Simulation summary

Within r²SCAN, orthorhombic Ir6NiRu (Cmmm) is found to have a volume of 13.8 Å³ per atom.